DFT results

- Pd4 adsorbed on clean wurtzite ZnO(10-10), minimum-energy surface-parallel geometry: r2SCAN+rVV10 (remark: the flat form isn't level) minimum Pd–Pd distance within the cluster 2.54 Å, nearest-neighbor distance to a surface O atom 2.29 Å, q_B(cluster) 0.21 e, total Hirshfeld spin moment of the cluster 1.8 μB, metal–support adhesion energy of the whole cluster, with the free cluster held in its adsorbed shape (positive if bound) 4.66 eV
- Pd_5 adsorbed on F-covered α-cristobalite SiO2(101) (4.9 F/nm²), lowest-energy 3D or upright configuration: r2SCAN+rVV10 minimum Pd–Pd distance within the cluster 2.53 Å, nearest-neighbor distance to a surface O atom 2.34 Å, q_B(cluster) 0.07 e, total Hirshfeld spin moment of the cluster 2.0 μB, metal–support adhesion energy of the whole cluster, with the free cluster held in its adsorbed shape (positive if bound) 1.05 eV
- Pd_6 on single-layer MoSe2, lowest-energy 3D or upright configuration: r2SCAN+rVV10 minimum Pd–Pd distance within the cluster 2.57 Å, nearest-neighbor distance to a surface Se atom 2.40 Å, q_B(cluster) -0.01 e, total Hirshfeld spin moment of the cluster 0.0 μB, metal–support adhesion energy of the whole cluster, with the free cluster held in its adsorbed shape (positive if bound) 5.77 eV
- Pd_4 cluster on the clean TiC(100) surface, lowest-energy 3D or upright configuration: r2SCAN+rVV10 minimum Pd–Pd distance within the cluster 2.58 Å, nearest-neighbor distance to a surface C atom 1.97 Å, q_B(cluster) -0.73 e, total Hirshfeld spin moment of the cluster 0.0 μB, metal–support adhesion energy of the whole cluster, with the free cluster held in its adsorbed shape (positive if bound) 7.65 eV
- Pd_5 cluster on the clean GaAs(110) surface, minimum-energy surface-parallel geometry: r2SCAN+rVV10 (remark: an atom lies within the surface; the flat form isn't level) minimum Pd–Pd distance within the cluster 2.65 Å, nearest-neighbor distance to a surface As atom 2.36 Å, q_B(cluster) -1.11 e, total Hirshfeld spin moment of the cluster 0.0 μB, metal–support adhesion energy of the whole cluster, with the free cluster held in its adsorbed shape (positive if bound) 12.61 eV
- a 2-atom Pd cluster on bare TaC(100), lowest flat-lying form: r2SCAN+rVV10 minimum Pd–Pd distance within the cluster 2.68 Å, nearest-neighbor distance to a surface C atom 1.98 Å, q_B(cluster) -0.62 e, total Hirshfeld spin moment of the cluster 0.0 μB, metal–support adhesion energy of the whole cluster, with the free cluster held in its adsorbed shape (positive if bound) 6.46 eV